Computed values

HSE06 on r²SCAN geometries run on AlN (space group P6₃mc), ordered alloy formed by replacing 1 out of every 8 Al atoms with Y, wurtzite phase, neutral Al₇YN₈ cell with P3m1 symmetry, under uniaxial tensile stress in the [0001] direction (remark: on a coarse k-mesh that may miss the band edges) finished: E_g at the highest stress reached in r2SCAN (highest filled to lowest empty state, 0 if the impurity supplies carriers) = 3.32 eV